DFT results

## InGaZnO4 in a low-density amorphous state at 5.24 g/cm³, Zn atom (bonded to 4 O; 3.78 Å from the defect) at an O vacancy holding two H (charge +2; as one H on metal and a hydroxyl; the missing O was bonded to 2 Ga and 2 Zn; nearest metals Ga at 1.8 Å, Ga at 1.9 Å, Zn at 2.6 Å, Zn at 3.4 Å and Zn at 3.6 Å)
LAK on r2SCAN geometries results
remark: such values missed their lab check; a learned potential made the glass; includes a lasting rearrangement of the glass
nuclear quadrupole coupling constant C_Q of ⁶⁷Zn: 20.9 MHz